{"formula": "4H-SiC", "sg": "P63mc", "case": "C on Si's site next to F on C's site, 4H polytype, charge +2, spin 1/2, on the hexagonal site of Si and the quasi-cubic site of C, about Cs symmetry, nucleus: Si with 4 C at 1.87 to 1.92 Å, 2.69 Å from the atom with the most spin, mean of 2 alike", "xc": "DD-PBE0 on HSE06 geometries", "remark": "the isotropic part lacks core polarization", "isotropic part of the ²⁹Si hyperfine tensor [MHz]": -71.2, "A_dip(²⁹Si) (A∥ = A_iso + 2A_dip) [MHz]": -4.28}